Computed values

amorphous ternary oxide containing gallium and zinc in a mole ratio of 5 to 1, Ga atom (bonded to 5 O at 1.90 to 1.99 Å) (the lower in coupling of 2 such), defect-free, melt-quenched sample 2
functional: HSE06 on r2SCAN geometries
remark: such values missed their lab check; a learned potential made the glass
⁷¹Ga quadrupolar coupling constant C_Q: -14.7 MHz

a-InGaZnO (In:Ga:Zn = 2:2:1), Ga atom (bonded to 5 O at 1.84 to 2.11 Å), defect-free, melt-quenched sample 5
functional: r2SCAN with semicore states
remark: such values missed their lab check; a learned potential made the glass; the sign means little, as η is near 1
⁷¹Ga quadrupolar coupling constant C_Q: 29.7 MHz